First-principles data

Sc₅Rh₂Ga₄(130) surface (No. 55) was studied in DFT (r2SCAN), where its surface energy equals 1.57 J/m².